Simulation summary

According to r2SCAN meta-GGA, a (11-20)-oriented surface of Ta4SnC2P (space group P-6m2) (6.5 Å thin film) has a surface energy of 2.34 J/m². At the DFT (PBEsol) level, a (1 1 0)-oriented surface of TaCo (space group Cmcm) (4.2 Å thin film) shows a surface energy of 2.74 J/m². According to WC, a (0 1 0)-oriented surface of Ni5Si (space group Pmmn) (10.9 Å thin film) (remark: doubtful: it includes the strain energy of another functional's geometry) has a surface energy of 2.89 J/m². According to vdW-DF-C09, a (1 0 1)-oriented surface of TiV3 (space group P4/nmm) (8.7 Å thin film) (remark: doubtful: it includes the strain energy of another functional's geometry) has a surface energy of 2.94 J/m². According to DFT (PBEsol), a (1 1 0)-oriented surface of RbAg3Te2 (space group C2/m) (4.3 Å thin film) has a surface energy of 0.35 J/m². At the r²SCAN+D3(BJ) level, a (0 1 0)-oriented surface of Y2S3 (space group Pnma) (5.7 Å thin film) shows a surface energy of 1.09 J/m². At the SevenNet-l3i5 (machine-learned potential) level, a (0 0 1)-oriented surface of LuNiAl2 (space group Cmcm) (13.5 Å thin film) shows a surface energy of 1.52 J/m². At the vdW-DF-cx level, a (10-10)-oriented surface of MnCuGa (space group P-62m) (20.1 Å thin film) (remark: doubtful: it includes the strain energy of another functional's geometry) shows a surface energy of 1.96 J/m². According to HSE06 hybrid DFT, a (1 1 0)-oriented surface of Pd5CuIn4 (space group P4/mmm) (4.5 Å thin film) (remark: doubtful: it includes the strain energy of another functional's geometry) has a surface energy of 0.95 J/m². According to HSE06 hybrid DFT, the (11-20) surface of MgHgS2 (space group R-3m) (7.9 Å film) has a surface energy of 0.23 J/m². At the r2SCAN meta-GGA level, a (1 0 0)-oriented surface of Hf2NbCN2 (space group I4mm) (9.5 Å thin film) shows a surface energy of 3.02 J/m². According to r2SCAN meta-GGA, a (0 1 0)-oriented surface of Sc2ZrCoCu2Al3 (space group Amm2) (5.7 Å thin film) has a surface energy of 1.66 J/m². At the r2SCAN meta-GGA level, a (11-20)-oriented surface of Pt2Ga2Al (space group P-3m1) (12.7 Å thin film) shows a surface energy of 1.27 J/m². At the DFT (PBEsol) level, a (11-20)-oriented surface of NaLiCuF6 (space group P312) (7.5 Å thin film) (remark: doubtful: this method may have relaxed the cell to another structure than the given one) shows a surface energy of 0.48 J/m². At the r²SCAN+D3(BJ)-ATM level, a (1 1 0)-oriented surface of CaYRh2 (space group P4/mmm) (4.8 Å thin film) shows a surface energy of 1.32 J/m². According to vdW-DF3-opt2, a (0 1 0)-oriented surface of Al3BNP3 (space group Cm) (8.7 Å thin film) (remark: doubtful: it includes the strain energy of another functional's geometry) has a surface energy of 0.71 J/m². At the PET-OMat-S (machine-learned potential) level, the (100) surface of Ni3Sb (space group I4/mmm) (3.7 Å film) shows a surface energy of 1.54 J/m². According to r2SCAN meta-GGA, the (11-20) surface of SrAuP (space group P-6m2) (6.4 Å film) has a surface energy of 0.90 J/m². According to DFT (PBEsol), the (100) surface of Fe4Co4Ni5 (space group I4/m) (8.9 Å film) has a surface energy of 2.97 J/m². According to HSE06 hybrid DFT, the (10-10) surface of Au2Cu3In (space group P-62m) (12.7 Å film) (remark: doubtful: it includes the strain energy of another functional's geometry) has a surface energy of 1.11 J/m². According to r2SCAN meta-GGA, the (10-10) surface of MgY2S3 (space group P-3m1) (9.8 Å film) (remark: doubtful: it includes the strain energy of another functional's geometry) has a surface energy of 1.31 J/m². According to r2SCAN meta-GGA, a (1 1 0)-oriented surface of BaAu2Al3 (space group C2/m) (8.4 Å thin film) has a surface energy of 0.93 J/m². At the DFT (PBEsol) level, a (1 0 0)-oriented surface of SrRuRhP2 (space group I-4m2) (3.9 Å thin film) shows a surface energy of 1.52 J/m². At the DFT-LDA level, a (10-10)-oriented surface of BaPd2Ga (space group P6_3/mmc) (7.6 Å thin film) (remark: doubtful: it includes the strain energy of another functional's geometry) shows a surface energy of 1.39 J/m².